r2SCAN molecular dynamics gives the recoil ejection of GeF from the surface of p(2×2)-reconstructed Ge(100) slab (initially adsorbate-free, tilted dimers) with F added at a surface density of 9.4 nm⁻² (kick along the outward normal to the group GeF as a whole, which has 2 Ge-Ge and 2 Ge-F bonds to the surface and whose Ge lies 1.73 Å below the highest atom, 1.28 nm² cell at 0 K, one trajectory after a recoil of 5.927 eV) a peak restoring force F$_{max}$ on GeF of 3.21 eV/Å, a Δz of GeF at F$_{max}$ of 0.70 Å, an ejection angle from the surface normal as the GeF clears the surface of 7 deg, a translational kinetic energy of GeF parallel to the surface at the moment of escape of 0.01 eV, a rotational and vibrational kinetic energy of GeF on leaving the surface of 0.01 eV and a kinetic energy E$_{k}$ of the slab as the GeF comes free of the surface of 0.50 eV.